When a neutral V(Cl) center in orthorhombic BaClHO [Pnma, No. 62] (supercell size: 32 atoms) is calculated with GW (G0W0 from HSE06), the theoretical maximum bandgap in the neighbourhood of the Fermi energy is 4.164 eV and the theoretical energy gap between occupied and unoccupied states is 2.407 eV.
We ran HSE12s on cubic BaGeMg(110) [P213, No. 198] (thickness t = 15.3 Å) and found that its E_vac − E_VBM is 2.5 eV.
We ran r2SCAN on tetragonal Ni8W(001) [I4/mmm, No. 139] (thickness t = 5.3 Å) and found that its E_surf is 2.8 J/m².
We ran HSE06 on a neutral W(Te) center in a sheet of STeW (48-atom cell, μi = μi(pure element)) and found that its energy of formation is 5.1 eV.
We ran PBEsol on a Bi(Si) center (next to 4 Hf, 4 Nb and 1 Zr) in tetragonal HfNb2Si2Zr [I4mm, No. 107] (1/10 substitution) and found that its density of states within about 0.4 eV of the Fermi energy is 0.465 states/eV per atom.
When NiNbO4 [C2/m] is calculated with r2SCAN, the volume is 12 Å3/atom.
When a neutral V(Pd) center in trigonal NiPd2Te6 [P-31m, No. 162] (27-atom cell, μi = μi(pure element)) is calculated with PET-OMat-S (machine-learned potential), the energy of formation is 1.5 eV.
We ran PET-OMat-S (machine-learned potential) on orthorhombic CoGeNi2PtSi [Imm2, No. 44] and found that its bulk modulus K is 186 GPa.
We ran PBEsol on monoclinic MoNbW4(100) [C2/m, No. 12] (thickness t = 7.8 Å) and found that its density of states within about 0.2 eV of the Fermi energy is 0.822 states/eV per atom.
We ran HSEsol on a Ca(Mg) center in orthorhombic Mg2RhSr [Cmcm, No. 63] (1/16 substitution) and found that its density of states within about 0.4 eV of the Fermi energy is 0.417 states/eV per atom.
We ran BLYP on a Cu(Au) center in tetragonal Au2Pd9Zr [P4/mmm, No. 123] (1/4 substitution) and found that its density of states within about 0.4 eV of the Fermi energy is 0.843 states/eV per atom.
When the (100) surface of W8Cr [I4/mmm] (9.4 Å film) is calculated with r2SCAN, the E_vac − EF is 4.2 eV.
We ran r2SCAN on the (010) surface of KCN [Cc] (10.9 Å film) and found that its theoretical bandgap energy is 5.7 eV.
When tetragonal La4SrTe5(100) [I4/mmm, No. 139] (thickness t = 4.5 Å) is calculated with HSEsol, the E_vac − EF is 2.7 eV.
We ran PBEsol on tetragonal FeHf3Rh2 [P4/mmm, No. 123] and found that its density of states within about 0.2 eV of the Fermi energy is 0.773 states/eV per atom, its DOS spin polarization near EF is 11.93 % and its maximum local spin moment is 0.945 μ_B.
We ran HISS on a (100)-oriented film of SnTi5 (ca. 8 Å thick, outermost titanium exchanged for niobium) and found that its theoretical bandgap energy is 0.0 eV.